First-principles data

DFT (r2SCAN) gives Pd3PtB2 in Pm an average partial charge on palladium by Bader partitioning of -0.05 e, an average partial charge on platinum by Bader partitioning of -0.43 e and an average partial charge on boron by Bader partitioning of 0.29 e.

r2SCAN+rVV10 predicts that Cs8At3Cl4 in C2/m has an average partial charge on cesium by Bader partitioning of 0.79 e, an average partial charge on astatine by Bader partitioning of -0.79 e and an average partial charge on chlorine by Bader partitioning of -0.88 e.